Computed values

When C7H5Cl2NO2 in P-1 is calculated with rVV10 (remark: doubtful), the mean electron mass is 3.47 m_e.
We ran revTPSS on La2Sn2O7 in Fd-3m (-1% uniaxial strain along [001]) and found that its mean electron mass is 0.33 m_e.